Computed values

| Crystal | Space group | Theory | Result |
|---|---|---|---|
| MgGe(BO3)2 | R-3 | AFQMC on cohesion (against r2SCAN) | ΔE_coh (AFQMC − DFT) -0.02 eV per atom |
| MgCr4VS8 | P2/m | DFT-r2SCAN | maximum local magnetic moment 2.68 μ_B; magnetic polarization J 0.00 T; energy gain of the FM state over the most stable alternative spin configuration -89.5 meV per magnetic atom |